Calculated properties

optB88-vdW//rev-vdW-DF2 predicts that NH3* + O* -> NH2* + OH* on Mo (110) (remark: the same calculation in rev-vdW-DF2 missed its lab check; the barrier may be too low, as DFT didn't follow the whole path; a lower minimum lies just before the saddle) has an activation barrier from the separately adsorbed reactants of 0.94 eV. r2SCAN+rVV10//rev-vdW-DF2 predicts that CHICO* + O* -> CICO* + OH* on Ru (0001) (remark: the same calculation in rev-vdW-DF2 missed its lab check; further bonds break past the saddle; the top lies below the separated reactants or products) has an activation barrier from the separately adsorbed reactants of 2.00 eV.